First-principles data

crystal; space group; case; method; mean density of states in a window of roughly ±0.2 eV centred on E_F [states/eV per atom]; strain-induced change in total energy [meV/atom]; avg. in-plane stress (+ = tension) [GPa]
Ca3CoC4; C2/m, #12; under biaxial strain of +0.5% in the (100) plane; r2SCAN; 0.301; 0.215; 0.413